Simulation summary

## Ca2PdZn7 (P-4m2), neutral B interstitial, 30-atom cell
AM05 results
density of states within about 0.4 eV of the Fermi level: 0.411 states/eV per atom

## CsCuZnSe2 (Cmme)
GW (G₀W₀@PBEsol) results
calculated widest gap near the Fermi level: 2.972 eV
calculated gap between filled and empty levels: 2.972 eV

## tetragonal GaNi6W (P4/mmm)
SevenNet-0 (machine-learned potential) results
volume: 12 Å³ per atom

## ZnAl2Te4 (P-42m), Cd substituting for Zn, 1 in 4
PBEsol results
calculated widest gap near the Fermi level: 1.493 eV
calculated gap between filled and empty levels: 1.493 eV